When Ba3CrO6 in Cmc21 is calculated with DFT (r2SCAN), the static dielectric constant is 11.2.